Computed values

Q: What does PBEsol give for orthorhombic As2 In3 P1(100) surface (No. 44) (thickness t = 8.5 Å)?
A: The surface energy γ is 0.6 J/m^2.

Q: What does LDA give for VSnS2Se2 (C2/m) (remark: doubtful: it includes the strain energy of another functional's geometry)?
A: The formation enthalpy is -0.5 eV per atom.

Q: What does PBEsol give for Sb substituting for As (site 4 of 4) in Ga5BAs6 (Pmm2) (1 in 12)?
A: The energy of substitution is 0.6 eV.

Task: estimate the PBE+D3 result for the (11-20) surface of InGa2SbAs2 (P3m1) (6.4 Å film).
Answer: VBM depth below vacuum 4.9 eV

Q: What does PBE+D3(BJ) give for monoclinic ordered Sb2Se1.5Te1.5 (No. 6)?
A: The unit cell dimension a is 11.66 angstrom, the unit-cell parameter b is 4.104 angstrom, the lattice parameter c is 12.21 angstrom, the mass density is 6.289 g/cc, the mean nearest-neighbour (NN) spacing is 2.774 angstrom and the conventional unit cell angle β is 90.16 deg.

Task: estimate the PBEsol result for Al5InN2P4 (Pm).
Answer: mixing energy relative to In3NP2 and Al3NP2 in the Pm structure 21.71 meV per atom

Task: estimate the PBE result for B1 BaS(001) surface (thickness t = 9.6 Å).
Answer: electron affinity χ 2.0 eV
Experiment gives BaS (cubic, Fm-3m) an electron affinity of 0.84 eV (800 K).

Task: estimate the r2SCAN+SOC result for the (11-20) surface of CuPt-ordered InAlP2 (R3m) (8.1 Å film).
Answer: electron affinity χ 4.0 eV

Q: What does MACE-MPA-0 (machine-learned potential) give for hexagonal Co3 Ge1 Si2 Ti3 (No. 174)?
A: The mean atomic volume is 13 Å³/atom.

Task: estimate the r²SCAN result for a neutral vacant hafnium site in a sheet of ordered Hf0.5Zr0.5Se2 (24-atom supercell).
Answer: electron work function 6.2 eV

Task: estimate the PBE result for a neutral fluorine self-interstitial in rhombohedral F3 Ga1 (No. 167) (32-atom supercell).
Answer: net magnetic moment of the simulation cell (spin only) 1 μB and highest spin magnetic moment among all atomic sites 0.632 μB

Q: What does PBE give for MgCd4Se5 (R3m)?
A: The unit cell dimension a is 4.359 angstrom, the lattice parameter c is 53.29 angstrom, the mass density is 4.937 g/cc, the mean nearest-neighbour (NN) spacing is 2.657 angstrom and the shortest nearest-neighbor distance is 2.594 angstrom.

Task: estimate the rev-vdW-DF2 result for TiH (Fm-3m).
Answer: mean density of states in a window of roughly ±0.4 eV centred on EF 0.855 states/eV per atom

Task: estimate the TPSS result for an ultrathin sheet of ordered HfSe0.5S1.5.
Answer: calculated bandgap 1.0 eV

Task: estimate the PBEsol result for a sheet of AlIn7Ga4Te2Se10.
Answer: mixing energy relative to isostructural In4Ga2TeSe5 and Al4Ga2TeSe5 sheets 0.225 meV per atom

Task: estimate the PBE result for a neutral vacant oxygen site (5-fold site) in tetragonal Nb1 O8 Rb3 (No. 121) (24-atom supercell).
Answer: average outward movement of the atoms coordinating the defect site -0.630 angstrom and largest atomic shift in the host crystal 0.633 angstrom